{"formula": "YFePdSi2", "sg": "I-4m2", "xc": "TM", "remark": "doubtful: it includes the strain energy of another functional's geometry", "formation enthalpy [eV/atom]": -0.84}